Simulation summary

Compound & Space group & Theory & Average atomic basin volume of sodium from Bader analysis [Å^3] & Average atomic basin volume of bismuth from Bader analysis [Å^3] & Average atomic basin volume of oxygen from Bader analysis [Å^3] \\
\hline
BiNa$_5$O$_5$ & No. 12 & DFT (r2SCAN) & 8.8 & 13.4 & 18.1 \\